First-principles data

TiNbSi2 (Immm) was studied in DFT-r2SCAN (remark: doubtful: it includes the strain energy of another functional's geometry), where its heat of formation equals -0.46 eV per atom.
Within SevenNet-l3i5 (machine-learned potential), HfTa3O8 (No. 71) is found to have a bulk modulus of 246 GPa.